Computed values

Sc4SiGeTe2 in P2/m by DFT-r2SCAN -> average distance from the Te site to its 6 nearest neighbors 2.997 Å
Mg₂PbSnTe₄ (magnesium lead tin telluride) in P2/m, #10 by DFT-HSE06 -> average distance from the Te site to its 6 nearest neighbors 3.104 Å
SnGe₄Te₅ in C2/m, #12 by DFT-PBEsol -> average distance from the Te site to its 6 nearest neighbors 2.988 Å